Calculated properties

With HSE06 hybrid DFT, we obtain for the vacancy-O pair (V_C–O_C) in 4H-silicon carbide (4H polytype, charge +1, spin 1/2, on the hexagonal site of C and the quasi-cubic site of C, about Cs symmetry, nucleus: C with 4 Si at 1.87 to 2.03 Å, 3.42 Å from the atom with the most spin, mean of 2 alike) a principal ¹³C hyperfine coupling constant of smallest magnitude of 29.9 MHz, an A(¹³C) principal value (second largest in magnitude) of 30.2 MHz, a largest-magnitude principal component of the carbon-13 HFC tensor of 45.3 MHz and a part of the ¹³C hyperfine constant a_iso due to core-electron spin polarization of -5.13 MHz.